{"formula": "Pt3Ni7", "sg": "C2/m", "xc": "r²SCAN", "a-axis lattice constant [Å]": 13.18, "length of lattice vector b [Å]": 3.665, "unit-cell parameter c [Å]": 5.150, "density ρ [g cm⁻³]": 13.61, "mean nearest-neighbor separation [Å]": 2.534, "β angle of the conventional unit cell [degrees]": 102.2}
{"formula": "NiSbAs", "sg": "Pmn2_1", "case": "neutral nickel on the arsenic site, 24-atom cell, chemical potentials of the pure elements", "xc": "MACE-MPA-0 (machine-learned potential)", "E_f [eV]": 1.55}
{"formula": "AlB2N2P", "sg": "I-4m2", "case": "(1 0 0) facet, thickness t = 5.9 Å", "xc": "r²SCAN", "remark": "doubtful: the cells may differ in a second way, such as a distortion that only some of them made, so their differences needn't come from the stated change", "mean nearest-neighbor separation [Å]": 1.625, "film thickness measured between the outermost atomic centers [Å]": 6.853, "minimum interatomic distance [Å]": 1.378}
{"formula": "Ta2MoN3", "sg": "Pmc2_1", "case": "(0 1 0) facet, thickness t = 8.9 Å", "xc": "r²SCAN+SOC", "workfunction [eV]": 4.83}